a-InGaZnO4 at a low density of 5.53 g/cm³, Zn atom (bonded to 4 O; 2.57 Å from the defect) at interstitial H (charge -1; as a hydroxyl; nearest metals Zn at 2.4 Å, Zn at 2.5 Å, Zn at 2.6 Å, In at 3.3 Å and Ga at 3.4 Å) | DFT (r2SCAN) (remark: such values missed their lab check; a learned potential made the glass; it may ionize in a larger cell; metals trap two of the electrons, and in HSE06 such forms are almost never as stable as charge +1; includes a lasting rearrangement of the glass) | quadrupole coupling C_Q of ⁶⁷Zn: -23.0 MHz | field-gradient asymmetry η: 0.36